Computed values

ThHTeBr in R3m
functional: HSE06
computed direct band gap: 2.80 eV
computed E$_{g}$ (with SOC): 2.31 eV
computed minimum direct band gap with spin-orbit coupling: 2.57 eV